Crystal & System & Method & Remark & Result \\
\hline
GeO$_2$ glass & reaction Ge-O + HF → Ge-F + H-O of one molecule with one Ge-O bond, at one 1.76 Å bond picked as typical, with the attacked Ge bonded to O at 1.74, O at 1.76, O at 1.76 and O at 1.77 Å, and the leaving O to 2 Ge at an angle of 126° to the bond, in the product & r2SCAN+rVV10 & a learned potential made the glass; the attacked bond doesn't fully break & distance between the attacked Ge and the leaving O 2.02 Å; distance from the molecule-derived F to the attacked Ge site 1.80 Å; F(molecule)–H(transferred) distance 2.11 Å; distance of the transferred hydrogen atom from the leaving oxygen atom 1.01 Å \\
one Ni-for-Si substitution 2.5 Å deep in tetragonal WSi$_2$(112) with Si termination & - & RPBE on rescaled rev-vdW-DF2 geometries & the same calculation in rev-vdW-DF2 missed its lab check on pure metals; metastable, as a structure with a displaced host atom lies lower & substitutional defect formation energy E$_f$ (μ_Ni from ferromagnetic bulk Ni, μ_Si from bulk Si) 0.90 eV; E$_{segr}$ from a like site at 4.4 Å depth to this site (negative if exothermic) -0.50 eV \\
amorphous In-Ga-Zn-O (In:Ga:Zn = 1:2:1) & Ga atom (bonded to 4 O; to 5 O without the defect; 2.13 Å from the defect) at an O vacancy holding one H (charge +1; as H on metal; the missing O was bonded to 1 In, 2 Ga and 1 Zn; nearest metals Ga at 1.8 Å, Ga at 2.1 Å, In at 2.2 Å, Zn at 2.4 Å and Zn at 3.6 Å) & r2SCAN meta-GGA & not checked against measurements; a learned potential made the glass; without the cell's charged background, about 0.2 eV higher per unit of positive charge; with the core hole its sign may differ & Ga 1s binding energy shift without final-state effects, relative to the Ga average in the defect-free film 0.21 eV; initial-state Ga 1s core-level binding energy shift relative to the same atom in the defect-free structure 0.30 eV \\
a free-standing (110) film of 8 cation layers cut from polar orthorhombic (Pca21) Hf0.5Zr0.5O2 & polar axis c, Hf and Zr in alternate planes, with 1 × (O replaced by NH) on each face per 37 Å² cell & one-shot HSE06 on r2SCAN+rVV10 orbitals and geometries & not checked against measurements & surface energy σ (mean of both faces, relative to the crystal and free NH3 and H2O at 0 K) 2.07 J m-2; E − E$_{ref}$ (ref.: bulk monoclinic P21/c with isolated NH$_3$ and H$_2$O at 0 K) 661.1 meV per cation; E$_{rel}$ of the parent crystal (reference: bulk monoclinic P21/c) 66.7 meV per cation; ΔE$_{rxn}$ of the bare slab with NH$_3$, evolving H$_2$O, per O exchanged for NH (negative if exothermic) 1.097 eV \\